Calculated properties

Task: estimate the LDA result for AlAu3 (P-6m2, No. 187).
Answer: average volume per atom 16.4 A^3/atom

Task: estimate the r²SCAN result for CdMg2O3 (I4/mmm, No. 139).
Answer: average volume per atom 10.9 A^3/atom

Task: estimate the r²SCAN result for BaCN2 (R-3m, No. 166) ((0001) in-plane biaxial strain of -0.5%).
Answer: average volume per atom 20.3 A^3/atom

Task: estimate the LDA result for Sn2CdPbS4 (P2/m, No. 10).
Answer: average volume per atom 22.6 A^3/atom

Task: estimate the vdW-DF3-opt1 result for AlCuNiZr (P63mc, No. 186).
Answer: average volume per atom 14.7 A^3/atom

Task: estimate the GFN1-xTB (tight binding) result for ordered Sn0.125Si0.875 (R3, No. 146) ((0001) in-plane biaxial strain of +1.5%).
Answer: average volume per atom 20.9 A^3/atom

Task: estimate the GGA-PBEsol result for Mo2BC (Amm2).
Answer: average volume per atom 9.9 A^3/atom

Task: estimate the GGA-PBEsol result for SnCdCuAgSe2S2 (P1, No. 1).
Answer: average volume per atom 23.8 A^3/atom